reaction Ru(CH2CHCHCH2)(PhEt)* → Ru(PhEt)* + CH2CHCHCH2* on Ru(0001) precovered with 7.5 NH per nm², 1.59 nm² cell, PhEt: ethylbenzene by optB88-vdW//rev-vdW-DF2 (remark: the same calculation in rev-vdW-DF2 missed its lab check on clean surfaces' barriers; a lower path may have been missed; only an estimate, as no saddle converged) -> activation barrier relative to the adsorbed reactant 1.34 eV, saddle-point energy with respect to the gaseous reactant 0.31 eV
reaction Mo(CH3NCH2)(N(CH3)2)3* → Mo(N(CH3)2)3* + CH3NCH2* on Mo(111) by optB88-vdW//rev-vdW-DF2 (remark: the same calculation in rev-vdW-DF2 missed its lab check) -> activation barrier relative to the adsorbed reactant 0.02 eV
surface reaction CHCHCCHCHCHC_ads → CCHCHCHC_ads + C₂H₂_ads over Rh(111) by rev-vdW-DF2 (remark: this method missed its lab check) -> activation barrier relative to the adsorbed reactant 1.11 eV